Calculated properties

ScGaO in P21/c | r2SCAN | signed distance to the hull of all other phases (positive above) 81 meV atom⁻¹ | density of states at the Fermi level 0.16 per eV per atom
triclinic Cu4BiO3 in P-1 | r²SCAN+rVV10 | formation energy per atom -0.6 eV per atom
orthorhombic Pd5Ni2Ca9Li2N4 in Pmm2, compare: mixture | LDA | V_LDA 16.94 Å³/atom | E_form calculated within the LDA -0.749 eV per atom | maximum local magnetic moment (LDA) 0.41 μB
trigonal BiSb2Se5 in P-3m1 | r²SCAN+rVV10 | mean atomic volume 27 Å³/atom
hexagonal Ir3NiU2 in P63/mmc | r2SCAN | shear modulus of elasticity 61 GPa | tensile modulus 167 GPa
Y2NiS5 in P21/m | r²SCAN+rVV10 | calculated density 4.30 g cm⁻³ | cohesion energy 5.12 eV per atom
monoclinic P8O17 in P21/m | r²SCAN+rVV10 | shear modulus of elasticity 29 GPa | tensile modulus 71 GPa
Ra2BaIrO6 in C2/m | r2SCAN | formation energy per atom -2.2 eV per atom